Calculated properties

compound; symmetry; system; method; substitution energy [eV]
Pt3Al; Pm-3m; Si substituting for Al, 1 in 8; PBEsol; 1.09